Computed values

- Sc$_2$MnPd$_9$ in P4/mmm, point defect Hf$_{\mathrm{Sc}}$, substituted fraction x = 1/4: PBEsol+DMFT largest long-lived d-shell local moment in the paramagnetic state 4.110 μ_B, max. instantaneous d moment 4.185 μ_B
- RuAgBi$_2$O$_6$ in R3, point defect V$_{\mathrm{Bi}}^{×}$ (site 2 of 2), 30-atom supercell: PBEsol+DMFT largest long-lived d-shell local moment in the paramagnetic state 1.696 μ_B, max. instantaneous d moment 2.250 μ_B
- (10-10) Mg$_2$Ni$_3$As surface in P6$_3$/mmc, 4.3 Å thick layer: PBEsol+DMFT largest long-lived d-shell local moment in the paramagnetic state 0.153 μ_B, max. instantaneous d moment 0.943 μ_B, quasiparticle mass renormalization 1.393
- Ba$_3$Ni$_2$O$_6$ in I4/mmm, point defect Pt$_{\mathrm{Ni}}$, substituted fraction x = 1/8: PBEsol+DMFT largest long-lived d-shell local moment in the paramagnetic state 1.246 μ_B, max. instantaneous d moment 1.616 μ_B
- Y$_2$FeC$_4$ in Ibam, point defect V$_{\mathrm{C}}^{×}$ (7-fold site), 28-atom supercell: PBEsol+DMFT largest long-lived d-shell local moment in the paramagnetic state 0.241 μ_B, max. instantaneous d moment 1.746 μ_B
- Sr$_3$InRhO$_6$ in R-3c, point defect Ni$_{\mathrm{Rh}}$, substituted fraction x = 1/4: PBEsol+DMFT largest long-lived d-shell local moment in the paramagnetic state 1.721 μ_B, max. instantaneous d moment 1.788 μ_B
- (100) NbW$_4$Mo surface in C2/m, 7.8 Å thick layer: PBEsol+DMFT largest long-lived d-shell local moment in the paramagnetic state 0.081 μ_B, max. instantaneous d moment 1.736 μ_B, quasiparticle mass renormalization 1.034
- Fe$_{11}$Ge$_5$ in Pm-3m: PBEsol+DMFT largest long-lived d-shell local moment in the paramagnetic state 2.481 μ_B, max. instantaneous d moment 2.700 μ_B
- MnSe in Pmm2: PBEsol+DMFT largest long-lived d-shell local moment in the paramagnetic state 4.773 μ_B, max. instantaneous d moment 4.796 μ_B
- Hf$_3$SnS$_8$ in P2/m, substitutional vanadium impurity at the Hf site (site 1 of 2), substituted fraction x = 1/6: PBEsol+DMFT largest long-lived d-shell local moment in the paramagnetic state 1.150 μ_B, max. instantaneous d moment 1.923 μ_B
- Ti$_2$CrTa$_3$C$_6$ in P-1: PBEsol+DMFT largest long-lived d-shell local moment in the paramagnetic state 1.282 μ_B, max. instantaneous d moment 2.230 μ_B
- KMnSbCl$_6$ in P312: PBEsol+DMFT largest long-lived d-shell local moment in the paramagnetic state 4.870 μ_B, max. instantaneous d moment 4.883 μ_B
- CoNiInSb in Pmma: PBEsol+DMFT largest long-lived d-shell local moment in the paramagnetic state 0.593 μ_B, max. instantaneous d moment 1.479 μ_B, quasiparticle mass renormalization 1.992
- SrCaMnO4 in I4mm: PBEsol+DMFT largest long-lived d-shell local moment in the paramagnetic state 2.910 μ_B, max. instantaneous d moment 3.119 μ_B
- LaScNiP2 in P63mc, neutral La-on-Sc antisite, 30-atom cell: PBEsol+DMFT largest long-lived d-shell local moment in the paramagnetic state 0.029 μ_B, max. instantaneous d moment 1.003 μ_B
- Ir$_4$Ni in I4/m: PBEsol+DMFT largest long-lived d-shell local moment in the paramagnetic state 0.177 μ_B, max. instantaneous d moment 1.063 μ_B, quasiparticle mass renormalization 1.176
- (100) CoAu$_8$ surface in I4/mmm, 4.3 Å thick layer: PBEsol+DMFT (remark: not the ground state) largest long-lived d-shell local moment in the paramagnetic state 1.923 μ_B, max. instantaneous d moment 1.991 μ_B
- BaVSnF$_6$ in P1, point defect Ba$_{\mathrm{i}}^{×}$, 27-atom supercell: PBEsol+DMFT largest long-lived d-shell local moment in the paramagnetic state 2.954 μ_B, max. instantaneous d moment 3.006 μ_B
- hexagonal perovskite barium nickelate, Mo(Ni), site fraction 1/6: PBEsol+DMFT largest long-lived d-shell local moment in the paramagnetic state 0.887 μ_B, max. instantaneous d moment 1.324 μ_B
- LaCo2SiP in I4mm, neutral P vacancy, 25-atom cell: PBEsol+DMFT largest long-lived d-shell local moment in the paramagnetic state 0.313 μ_B, max. instantaneous d moment 1.417 μ_B
- L21 TiCo$_2$Al, point defect Cr$_{\mathrm{Co}}$, substituted fraction x = 1/16: PBEsol+DMFT largest long-lived d-shell local moment in the paramagnetic state 1.605 μ_B, max. instantaneous d moment 2.425 μ_B
- (100) Nb$_4$CrN$_5$ surface in I4/m, 13.7 Å thick layer: PBEsol+DMFT largest long-lived d-shell local moment in the paramagnetic state 1.309 μ_B, max. instantaneous d moment 2.268 μ_B, quasiparticle mass renormalization 2.045
- (100) FeCo$_4$ surface in I4/m, 9.4 Å thick layer: PBEsol+DMFT largest long-lived d-shell local moment in the paramagnetic state 2.656 μ_B, max. instantaneous d moment 2.844 μ_B
- CdI2-type NiO$_2$: PBEsol+DMFT largest long-lived d-shell local moment in the paramagnetic state 0.000 μ_B, max. instantaneous d moment 1.198 μ_B
- (100) CrRh$_3$ surface in I4/mmm, 5.6 Å thick layer: PBEsol+DMFT largest long-lived d-shell local moment in the paramagnetic state 3.814 μ_B, max. instantaneous d moment 4.008 μ_B
- wurtzite ZnO in P63mc, Mo substituting for Zn, 1 in 18: PBEsol+DMFT largest long-lived d-shell local moment in the paramagnetic state 1.859 μ_B, max. instantaneous d moment 2.163 μ_B
- Cr$_2$Ti$_3$Hf$_2$N$_7$ in R3m, point defect C$_{\mathrm{N}}$ (site 2 of 7), 4.76% C-doped: PBEsol+DMFT largest long-lived d-shell local moment in the paramagnetic state 2.142 μ_B, max. instantaneous d moment 2.578 μ_B
- CuCrGeS4 in C2/m: PBEsol+DMFT largest long-lived d-shell local moment in the paramagnetic state 3.066 μ_B, max. instantaneous d moment 3.295 μ_B
- Ti$_4$InSnC$_2$ in P-6m2, point defect Zn$_{\mathrm{In}}$, substituted fraction x = 1/4: PBEsol+DMFT largest long-lived d-shell local moment in the paramagnetic state 0.087 μ_B, max. instantaneous d moment 1.580 μ_B
- BiInNi$_2$O$_6$ in R3: PBEsol+DMFT largest long-lived d-shell local moment in the paramagnetic state 1.193 μ_B, max. instantaneous d moment 1.561 μ_B
- BaVS2O8 in R-3, Cr substituting for V, 1 in 4: PBEsol+DMFT largest long-lived d-shell local moment in the paramagnetic state 3.908 μ_B, max. instantaneous d moment 3.944 μ_B
- CoNi in P-6m2: PBEsol+DMFT largest long-lived d-shell local moment in the paramagnetic state 0.918 μ_B, max. instantaneous d moment 1.645 μ_B, quasiparticle mass renormalization 2.322